DFT results

* monoclinic silver cadmium indium sulfide (AgCd$_{2}$InS$_{4}$) (Cm), Ga atom occupying a Cd lattice site (GaCd) (site 2 of 2), 1-in-8 replacement: PBEsol calculated occupied-unoccupied gap 0.000 eV
* orthorhombic Al$_{2}$As$_{2}$GaP(001) slab (Immm), t$_{film}$ = 5.7 Å: HSE06 calculated energy band gap 0.00 eV
* trigonal Cd$_{2}$Pb$_{4}$Se$_{5}$Te (P$\bar{3}$m1), neutral Cd monovacancy (VCd), 36-atom simulation cell, with respect to the elemental phases: HSE06 (remark: doubtful: it includes the strain energy of another functional's geometry) formation enthalpy 2.41 eV
* cubic nickel indium nitride (Ni$_{3}$InN) (Pm$\bar{3}$m), Sc atom occupying an In lattice site (ScIn), 1-in-8 replacement: PET-OMat-S (machine-learned potential) ΔE$_{sub}$ -1.02 eV
* hexagonal Pt-Pd compound PtPd(11$\bar{2}$0) slab (P$\bar{6}$m2), t$_{film}$ = 12.2 Å: r2SCAN (remark: doubtful) electronic DOS in a window of about ±0.2 eV centered on the Fermi energy 1.816 states/eV per atom
* titanium tin sulfide (TiSn$_{2}$S$_{6}$), 2D sheet: LDA calculated maximum gap around the Fermi energy 0.340 eV, calculated occupied-unoccupied gap 0.340 eV
* cubic Mg-Pd-Cu compound MgPd$_{2}$Cu(110) slab (Fm$\bar{3}$m), t$_{film}$ = 8.6 Å: LDA (remark: doubtful: it includes the strain energy of another functional's geometry) E$_{surf}$ 1.76 J/m^2
* CrPt6Au (P4/mmm): r2SCAN lattice parameter a 3.928 Å, unit cell dimension c 7.918 Å
* orthorhombic SSeTeZn$_{3}$ (Imm2), neutral S monovacancy (VS), 30-atom host supercell: r2SCAN calculated maximum gap around the Fermi energy 1.733 eV, calculated occupied-unoccupied gap 1.733 eV
* monoclinic GeS$_{3}$Sn (P2$_{1}$/c), 2D sheet, 2 monolayers: r2SCAN+rVV10 hole effective mass m$_{h}$* harmonically averaged over directions 0.691 m_e
* tetragonal Ti-Rh-Zn-Al compound TiRh$_{4}$Zn$_{2}$Al (P4/mmm), vanadium atom occupying a Ti lattice site, 1-in-4 replacement: r2SCAN+SOC ΔE$_{sub}$ 1.25 eV
* Ni7GaAs2 (I4/mmm): BEEF-vdW electronic DOS in a window of about ±0.2 eV centered on the Fermi energy 0.476 states/eV per atom